clean Co(0001), ordered monolayer of the phosphonic acid C6H6F9O3P (R-PO(OH)2 → RPO3H* + ½ H2, R = 1H,1H,2H,2H-perfluorohexyl), 3.81 molecules per nm², 2 per cell; optB88-vdW on rev-vdW-DF2 geometries (remark: not checked against measurements; uncertain by about 0.2 μB); spin moment change Δms of the FM slab on coating: -0.1 μB per molecule
clean Ni(111), ordered monolayer of the thiol C11H24S (R-SH → RS* + ½ H2, R = undecyl), 3.85 molecules per nm², 1 per cell; r²SCAN+rVV10 on rev-vdW-DF2 geometries (remark: not checked against measurements; uncertain by about 0.2 μB); spin moment change Δms of the FM slab on coating: -0.3 μB per molecule